## Y6Ge3AsS2 (space group C2/m, no. 12)
r2SCAN results
average imaginary part of the interband relative permittivity (800–2500 nm): 16